Calculations on a free-standing 2D crystal of MoS2 (biaxial in-plane strain ε = +4%) with PBE (remark: without LO-TO splitting) yield a highest phonon wavenumber at q = 0 (without LO–TO splitting) of 437 cm-1.
With GFN1-xTB (tight binding), we obtain for trigonal TiO2 (P3221) (under biaxial strain of +1.6% in the (0001) plane, other dimensions fixed) (remark: without LO-TO splitting) a highest phonon wavenumber at q = 0 (without LO–TO splitting) of 805 cm-1. As measured, unstrained TiO2 (rutile, P42/mnm) has a highest zone-centre phonon of 826 cm⁻¹ (single crystal, B2g mode).